DFT results

formula	case	functional	remark	standard Gibbs energy change at 25 °C [kJ/mol]
aqueous conversion of [Sn(C2HO4)(H2O)3]⁺ (roughly square pyramidal, singlet, ligand bound by 2 carboxyl O, protonated at carboxyl O) to [Sn(C2HO4)(H2O)4]⁺ (pentagonal pyramidal, singlet, ligand bound by 2 carboxyl O, protonated at carboxyl O)	balanced by liquid water; ligand, in any protonation state: oxalate	PBE0-D3(BJ)/SMD//B3LYP-D4 with no outer waters	not checked against measurements	8.3
aqueous conversion of [Bi(CH3N5)2(OH)2(H2O)]⁺ (roughly square pyramidal, singlet, ligand bound by 2 ring N, protonated at ring N ×2) to [Bi(CH2N5)(CH3N5)(OH)(H2O)3]⁺ (octahedral, singlet, ligand bound by 2 ring N, protonated at ring N)	balanced by liquid water; ligand, in any protonation state: 5-aminotetrazolate	r²SCAN-D4/SMD//B3LYP-D4 with no outer waters	not checked against measurements	11.0
aqueous conversion of [Sc(H2PO4)2(H2O)4]⁺ (octahedral, singlet, ligand bound by 2 phosphoryl O, protonated at phosphoryl O ×4) to [Sc(H2PO4)2(H2O)4]⁺ (pentagonal bipyramidal, singlet, ligand bound by 3 phosphoryl O, protonated at phosphoryl O ×4)	ligand, in any protonation state: phosphate	LC-ωPBE-D3(BJ)/SMD//B3LYP-D4 with no outer waters	not checked against measurements	12.2
aqueous conversion of [MoO(C2H4NO2)(OH)2(H2O)] (distorted octahedral, doublet, ligand bound by 1 amine N and 1 carboxyl O) to [MoO(C2H5NO2)(OH)3] (trigonal bipyramidal, doublet, ligand bound by 1 carboxyl O, protonated at amine N)	balanced by liquid water; ligand, in any protonation state: glycinate	PBE0-D3(BJ)/SMD//B3LYP-D4 with no outer waters	not checked against measurements	-5.5